Formula	System	Method	Remark	Mean hop length along the easiest endless path [Å]
one additional S atom incorporated in an amorphous WN matrix	average over simulation cells	r2SCAN on a learned potential's geometries	an unconverged hop may be higher; a learned potential made the glass	1.1